First-principles data

According to GGA-PBEsol, Mg3Zn3SiO8 in C2/m has a G_Hill of 85.00 GPa, a Young's modulus (Voigt–Reuss–Hill average) of 216.8 GPa, a VRH Poisson's ratio of 0.276, a longitudinal acoustic velocity (polycrystalline average) of 7.565 km s⁻¹ and a transverse acoustic velocity v_T in polycrystalline form of 4.211 km s⁻¹.

According to GGA-PBEsol, Ag2CdSiSe4 in I-42m has a G_Hill of 15.45 GPa, a Young's modulus (Voigt–Reuss–Hill average) of 42.59 GPa, a C11 of 71.10 GPa, a C12 of 51.83 GPa and a C13 of 51.64 GPa.

According to PET-MAD-S 1.6 (machine-learned potential), SrPtO3 in P63mc has a G_Hill of 25.98 GPa, a Young's modulus (Voigt–Reuss–Hill average) of 70.09 GPa, a C11 of 124.4 GPa, a C12 of 37.71 GPa, a C13 of 30.05 GPa and a C33 of 290.4 GPa.

According to Stillinger-Weber (force field), Zn2SeTe in P3m1 has a G_Hill of 29.34 GPa, a Young's modulus (Voigt–Reuss–Hill average) of 77.54 GPa, a C11 of 131.5 GPa, a C12 of 62.19 GPa, a C13 of 44.44 GPa and a C33 of 98.53 GPa.

At the PET-OMAD-S (machine-learned potential) level, gallium niobate in Pnc2 shows a G_Hill of 64.58 GPa, a Young's modulus (Voigt–Reuss–Hill average) of 173.0 GPa, a VRH Poisson's ratio of 0.340, a longitudinal acoustic velocity (polycrystalline average) of 6.713 km s⁻¹, a transverse acoustic velocity v_T in polycrystalline form of 3.309 km s⁻¹ and a Debye temperature from elastic constants of 502.9 K.

At the rigid-ion Morse (force field) level, SrCaO2 in P4/nmm (2 + 2 superlattice) shows a G_Hill of 50.36 GPa, a Young's modulus (Voigt–Reuss–Hill average) of 127.7 GPa, a VRH Poisson's ratio of 0.268, a longitudinal acoustic velocity (polycrystalline average) of 6.059 km s⁻¹, a transverse acoustic velocity v_T in polycrystalline form of 3.411 km s⁻¹ and a Debye temperature from elastic constants of 454.9 K.

At the PET-MAD-S 1.6 (machine-learned potential) level, VMoSi in Ima2 shows a G_Hill of 117.0 GPa, a Young's modulus (Voigt–Reuss–Hill average) of 293.2 GPa, a VRH Poisson's ratio of 0.253, a longitudinal acoustic velocity (polycrystalline average) of 7.074 km s⁻¹, a transverse acoustic velocity v_T in polycrystalline form of 4.069 km s⁻¹ and a Debye temperature from elastic constants of 562.2 K.

According to MACE-MPA-0 (machine-learned potential), AlAs₂Ga₂Sb₅ in R3m has a G_Hill of 8.66 GPa, a Young's modulus (Voigt–Reuss–Hill average) of 24.13 GPa, a C11 of 49.38 GPa, a C12 of 40.40 GPa, a C13 of 24.75 GPa and a C33 of 60.14 GPa.

According to N12, CaCdCs₂P₂ in P4̄m2 has a G_Hill of 14.15 GPa, a Young's modulus (Voigt–Reuss–Hill average) of 33.89 GPa, a C11 of 54.57 GPa, a C12 of 13.15 GPa and a C13 of 10.87 GPa.

According to PET-MAD-S 1.6 (machine-learned potential), W3TaN4 in Pm has a G_Hill of 87.87 GPa, a Young's modulus (Voigt–Reuss–Hill average) of 238.9 GPa, a VRH Poisson's ratio of 0.359, a longitudinal acoustic velocity (polycrystalline average) of 5.444 km s⁻¹, a transverse acoustic velocity v_T in polycrystalline form of 2.550 km s⁻¹ and a Debye temperature from elastic constants of 372.1 K.

At the PBEsol+D3 level, AsInSeZn in R3m shows a G_Hill of 25.36 GPa, a Young's modulus (Voigt–Reuss–Hill average) of 67.26 GPa, a C11 of 103.6 GPa, a C12 of 47.21 GPa and a C13 of 41.68 GPa.

According to PET-OMAD-S (machine-learned potential), Mo₃Nb in P4/mmm has a G_Hill of 81.11 GPa, a Young's modulus (Voigt–Reuss–Hill average) of 218.0 GPa, a C11 of 334.1 GPa, a C12 of 211.0 GPa, a C13 of 153.3 GPa and a C33 of 391.0 GPa.

At the PET-OMat-S (machine-learned potential) level, Al₃PdSr in I4mm shows a G_Hill of 30.72 GPa, a Young's modulus (Voigt–Reuss–Hill average) of 79.97 GPa, a C11 of 102.7 GPa, a C12 of 37.86 GPa, a C13 of 55.12 GPa and a C33 of 106.0 GPa.

At the GGA-PBEsol level, CsCdClBr2 in P21/m shows a G_Hill of 7.21 GPa, a Young's modulus (Voigt–Reuss–Hill average) of 19.03 GPa, a VRH Poisson's ratio of 0.319, a longitudinal acoustic velocity (polycrystalline average) of 2.497 km s⁻¹ and a transverse acoustic velocity v_T in polycrystalline form of 1.286 km s⁻¹.

According to PET-MAD-S 1.6 (machine-learned potential), Br₃CuFr₄ in Cmmm has a G_Hill of 3.57 GPa, a Young's modulus (Voigt–Reuss–Hill average) of 9.66 GPa, a VRH Poisson's ratio of 0.354, a longitudinal acoustic velocity (polycrystalline average) of 1.764 km s⁻¹, a transverse acoustic velocity v_T in polycrystalline form of 0.839 km s⁻¹ and a Debye temperature from elastic constants of 76.82 K.

According to SevenNet-0+D3(BJ) (machine-learned potential), AlBr₆Rh in C2 has a G_Hill of 8.19 GPa, a Young's modulus (Voigt–Reuss–Hill average) of 20.72 GPa and a VRH Poisson's ratio of 0.266.